| Crystal | Symmetry | System | Theory | Remark | Result |
|---|---|---|---|---|---|
| zinc-blende SiGe | - | nearest-neighbor O$_\text{i}$–H$_\text{i}$ pair, an ordered alloy, charge +1, C1 symmetry, local vibrational mode: the 3rd highest of 5 found about its light atoms | PBEsol at r2SCAN's lattice | further local modes may be missing | harmonic wavenumber for a supercell of 64 lattice sites with single-k-point sampling 719 cm^-1 |
| bare monoclinic HfO$_2$($\bar{1}$11) substrate | - | ordered monolayer of the amine C12H27N (R-NH2 → RNH2*, R = dodecyl), Γ = 2.29 molecules nm⁻², 1/cell | optB88-vdW on rev-vdW-DF2 geometries | this kind of calculation missed its lab check; such changes were mostly too negative | surface-dipole contribution to the work function change on coating (vacuum-level step, no band bending) -1.71 eV |
| 4H-silicon carbide | P6$_3$mc | point defect Ta$_\text{C}$, 4H structure, tantalum relaxes away from the quasi-cubic carbon site, net charge +1, ignoring scattering by free carriers, mean over all directions | HSE06 (partly with r2SCAN force constants) + T-matrix and Boltzmann transport | the same calculation in r2SCAN missed its lab check on dopants that give free carriers; the defect's scattering is probably a little low; from a small supercell, whose images affect the defect strongly | lattice thermal conductivity κ$_L$ (300 K, 1e17 defects/cm³) 462 W m⁻¹ K⁻¹; phonon thermal conductivity at room temperature and a defect density of 1 × 10¹⁸ cm⁻³ 411 W m⁻¹ K⁻¹; lattice heat conductivity for 1 × 10¹⁹ defects per cubic centimeter at room temperature 273 W m⁻¹ K⁻¹; lattice contribution to the thermal conductivity at room temperature with 1 × 10²⁰ defects per cm³ 104 W m⁻¹ K⁻¹ |
| polar orthorhombic (Pca21) HfO2 with Sr on 3.12% of the cation sites and compensating vacancies on 1.56% of the O sites | - | (111) film at 0% biaxial strain, one quasi-random Hf31SrO63 cell, uniform polarization reversal through the tetragonal structure | r2SCAN+rVV10 | the tetragonal structure is distorted | transition-state cell volume normalised by the number of cation sites 33.27 Å^3; theoretical bandgap energy (at the transition state) 4.72 eV |
| gaseous GeCl3(NMe2)⁻ | - | doublet, anion of: trichloro(dimethylamino)germane | ωB97X-D3(BJ) | - | maximum bond angle θ(Cl-Ge-N) 101 deg |
| tetragonal (P42/nmc) phase of ZrO$_2$ doped with Be on 3.12% of cation sites, with 1.56% of the O sites vacant for charge compensation | - | 0% biaxial strain relative to the polar phase's (001) plane, lowest-energy orientation for this phase, one Zr$_{31}$BeO$_{63}$ SQS cell | PBEsol | not checked against measurements; the tetragonal cell is distorted, and is tetragonal only on average | theoretical bandgap energy (counting any defect levels) 3.96 eV |
| gas-phase reaction Zr(CH3)2Cp2 → Zr(CH3)2Cp + Cp | - | - | PBE0-D3(BJ) | not checked against measurements | reaction enthalpy Δ$_r$H at T = 298 K 417.9 kJ mol⁻¹; entropy change of the reaction at 298 K and 1 bar 245 J/(mol K) |
| monoclinic (P21/c) ZrO2 with Al on 12.5% of the cation sites and W on 6.25% of the cation sites | - | stress-free, one quasi-random Zr26Al4W2O64 cell | r2SCAN+rVV10 | - | effective coordination number around O 3.0; mean interatomic distance from O to its bonded neighbors 2.074 Å |
| atomic H adsorbed on hydroxylated hexagonal La2O3(0001), with 10.0 OH per nm² | - | coverage 0.83 per nm² | rev-vdW-DF2//r2SCAN+rVV10 | not checked against measurements; a self-trapped state could be lower; distant slab atoms move, so it may depend on the cell's size; one of several forms of this termination; the surface is metastable, as it has a lower form | adsorption energy, negative when adsorption is favourable -1.24 eV; adsorption energy referenced to half a gas-phase H$_2$ molecule 1.19 eV |
| an O vacancy holding one H in amorphous In-Zn oxide (In:Zn = 1:1) | - | mean over 3 sites with 4 In around the site | HSE06 | a learned potential made the glass; not checked against measurements; in r2SCAN it would probably ionise first at some sites | lowest saddle-point energy relative to the metal-bound H state for a single hop to a hydroxyl, q = +1 1.40 eV |
| Co/Si-terminated CoSi(100) with adsorbed SiH$_3$F | - | - | rev-vdW-DF2 | this method missed its lab check; some starts fell apart, so it may be short-lived | surface binding energy of the adsorbate, E$_b$ (negative if bound) -1.16 eV; ΔE$_f$ (vs. HF(g), SiH$_4$(g), H$_2$(g)) -2.27 eV |
| Ruddlesden-Popper phase Sr$_2$TiO$_4$ | - | (001)-oriented film under -0.5% biaxial strain, space group I4/mmm, axes of the ideal Ruddlesden-Popper cell with a ≤ b, single domain, 0 K, constant strain | r2SCAN+rVV10 with PBEsol's Born charges and ε∞ | this method missed its lab check | out-of-plane dielectric constant between fields of ±1 MV/cm 19.5; induced polarization along the film normal at E = 1 MV/cm 1.64 μC cm⁻²; energy-storage density W at 1 MV/cm normal to the film 0.82 J/cm³ |
| amorphous In-Ga-Zn oxide (In:Ga:Zn = 1:3:2) | - | O atom (bonded to 1 In, 1 Ga and 1 Zn; 2.77 Å from the defect) at an O vacancy holding one H (charge -1; as H on metal; the missing O was bonded to 1 Ga and 3 Zn; nearest metals Ga at 1.6 Å, Zn at 1.6 Å, Ga at 2.0 Å, Ga at 3.2 Å and Ga at 3.3 Å) | r2SCAN | not checked against measurements; a learned potential made the glass; it may ionize in a larger cell; metals trap two of the electrons, and in HSE06 such forms are almost never as stable as charge +1; without the cell's charged background, about 0.2 eV higher per unit of positive charge; with the core hole its sign may differ | initial-state O 1s core-level shift (CLS) from the mean O binding energy in the defect-free film -0.83 eV; O 1s binding energy shift without final-state effects, relative to the same atom in the absence of the defect -0.19 eV |
| cadmoselite (cadmium selenide) | - | point defect Y$_\text{Cd}$ | r2SCAN+rVV10 | - | Bader charge of the Y atom in charge state +1 1.95 e |
| reaction of adsorbed Si$_3$H$_8$ with adsorbed Cl to form adsorbed SiH$_3$SiH$_2$SiH$_2$ and adsorbed HCl on the Si-terminated (10$\bar{1}$2) facet of NbSi$_2$ | - | - | r2SCAN+rVV10//rev-vdW-DF2 | not checked against measurements | reaction energy relative to isolated adsorbed species, without coadsorbate interactions 0.97 eV |
| one Au atom on free-standing pristine monolayer 1T-PtS2 | - | where it lands | r2SCAN+rVV10 | this method missed its lab check | vertical distance from the sheet midplane 2.90 Å |
| the reaction cyclo[C(C(C)(CH3))CHCHC(CH)CHCH]* → cyclo[C(C(C)(CH3))CHCHC(C)CHCH]* + H* on Ru(10-11) | - | - | RPBE//rev-vdW-DF2 | - | energy barrier for the surface reaction from the adsorbed initial state 0.68 eV |
| antipolar Pbca ZrO$_2$ (201) slab in vacuum (8 cation layers) | - | planes indexed using lattice constants 10.1, 5.3, 5.1 Å, after adsorption of 3 H$_2$O on each face of the 75 Å² cell | r2SCAN+rVV10 | not checked against measurements; sensitive to the arrangement of H | absolute vacuum-level difference between the two surfaces 0.00 eV; IE shift vs. bare film (from bulk E$_v$, avg. of both faces) 0.39 eV |
| gas-phase ligand exchange Mo(CH2CHCH2)Cp(CO)2 + AlH3 → MoHCp(CO)2 + AlH2(CH2CHCH2) | - | - | ωB97M-V//ωB97X-D3(BJ) | not checked against measurements | enthalpy change of the reaction at 298 K 120.6 kJ mol⁻¹; free enthalpy of reaction Δ$_r$G at 100 °C and 1 bar 101.2 kJ mol⁻¹; free enthalpy of reaction Δ$_r$G at 200 °C and 1 bar 95.7 kJ mol⁻¹; free enthalpy of reaction Δ$_r$G at 300 °C and 1 bar 90.2 kJ mol⁻¹; free enthalpy of reaction Δ$_r$G at 400 °C and 1 bar 84.7 kJ mol⁻¹ |
| SrHfO$_3$ crystallized in a perovskite lattice | - | epitaxial (110) film at 0% misfit strain, P$\bar{1}$ symmetry, a$_{pc}$ ≤ b$_{pc}$, single-domain state at 0 K, strain held fixed | PBEsol | not checked against measurements | out-of-plane dielectric constant between fields of ±1 MV/cm 30.7; induced polarization along the film normal at E = 1 MV/cm 2.63 μC cm⁻²; energy-storage density W at 1 MV/cm normal to the film 1.31 J/cm³ |
| monoclinic P21/c HfO$_2$ with 6.25% cation-site Sc doping and 1.56% of O sites vacant for charge compensation | - | +1% biaxial strain relative to the polar phase's (001) plane, lowest-energy orientation for this phase, one Hf$_{30}$Sc$_2$O$_{63}$ SQS cell | LDA | not checked against measurements | smallest of the three pseudocubic lattice parameters 5.027 Å; second-longest pseudocubic lattice parameter 5.175 Å; longest cell edge in the pseudocubic setting 5.226 Å |
| TS3 (Si–N bond cleavage by HF, Si nitride model cluster Si(NH$_2$)$_2$(OH)-N(SiH$_3$)$_2$, aqueous phase) | - | 3 further explicit waters, etchant at 1 mol/L, associative path; at this point: Si-O forms and H transfer | B3LYP-D4/C-PCM | - | internuclear distance of the scissile Si–N bond to the leaving group 1.748 Å; imaginary frequency magnitude 59 cm^-1; internuclear distance of the nascent Si–O bond 2.817 Å; ∠(incoming group···central atom–leaving group) 173 deg |
| trimolybdenum silicide (Mo$_3$Si) | Pm$\bar{3}$n | (111) facet, outer planes as cut: Si/Mo3/Si/Mo3 at depths of 0.0/0.7/1.4/2.1 Å | RPBE//rev-vdW-DF2 | not checked against measurements | vacuum work function 4.20 eV |
| O_i in a-In-Ga-Zn-O (In:Ga:Zn = 5:1:6) | - | at a site where it rests at charge 0 as a peroxide ion, with O bonded to Zn at 2.15 Å, In at 2.26 Å, Zn at 2.45 Å, and O bonded to Zn at 2.01 Å, In at 2.23 Å, Ga at 2.32 Å | HSE06 (relaxed in HSE06) | a learned potential made the glass; not checked against measurements, and a related check on crystals missed; the RPA puts such levels lower in energy; one site in one model | charge-state transition level (0/2−) under the CBM 0.45 eV |